Computed values

* KZnHgAlS4 (#5): r²SCAN hole eff. mass (directional harmonic avg.) 1.639 m₀, maximum zone-centre vibrational frequency of the computational cell 462.7 cm⁻¹
* LuSc3O6 (#146): GGA-PBEsol (remark: doubtful) hole eff. mass (directional harmonic avg.) 1.908 m₀
* CaGaInS4 (#125): r²SCAN hole eff. mass (directional harmonic avg.) 0.830 m₀
* SrAg2Se2 (#139): N12 (remark: doubtful) hole eff. mass (directional harmonic avg.) 0.772 m₀
* SrGe2BrCl5 (#8): r2SCAN+rVV10 (remark: doubtful) hole eff. mass (directional harmonic avg.) 1.716 m₀
* LaAgTe2 (P-421m): r²SCAN (remark: doubtful) hole eff. mass (directional harmonic avg.) 0.516 m₀
* Rb2AgBiCl6 (#225): r²SCAN hole eff. mass (directional harmonic avg.) 0.420 m₀
* Li2SnI6 (#148): r2SCAN+rVV10+SOC hole eff. mass (directional harmonic avg.) 0.618 m₀
* Cu2HgI4 (#111): LDA hole eff. mass (directional harmonic avg.) 0.328 m₀
* BaCaBiBr (#166): rev-vdW-DF2 hole eff. mass (directional harmonic avg.) 1.223 m₀, polycrystalline shear modulus in the Voigt-Reuss-Hill approximation 12.65 GPa, Hill-averaged Young's modulus 32.82 GPa, second-order elastic constant C11 42.45 GPa, second-order elastic constant C12 22.40 GPa, second-order elastic constant C13 19.20 GPa
* Rb3AuCl2 (#139): GGA-PBEsol hole eff. mass (directional harmonic avg.) 0.910 m₀, polycrystalline shear modulus in the Voigt-Reuss-Hill approximation 7.06 GPa, Hill-averaged Young's modulus 18.18 GPa, second-order elastic constant C11 23.00 GPa, second-order elastic constant C12 15.50 GPa
* LiAgTa2Se6 (#146): mBJ hole eff. mass (directional harmonic avg.) 0.810 m₀